Compound & Symmetry & Functional & Net magnetic moment [μB per atom] \\
\hline
BaCaAs2O7 & P-1 & r2SCAN meta-GGA & 0.00 \\
Zn3Te2I2 & Pmn21 & r²SCAN+D4 & 0.00 \\
alpha-molybdenum disilicide & I4/mmm & r2SCAN meta-GGA & 0.00 \\
ZrTcCoZn & F-43m & r2SCAN meta-GGA & 0.41 \\